Simulation summary

DFT (PBE) predicts that the (10-10) facet of 4H-CSi (hydrogen-terminated film, 10.7 Å thick) has a surface energy referenced to the bulk and molecular H2 of -0.078 J/m². DFT-LDA predicts that the (110) facet of zinc-blende Si0.5Ge0.5 (hydrogen-terminated film, 15.7 Å thick) has a surface energy referenced to the bulk and molecular H2 of 0.184 J/m².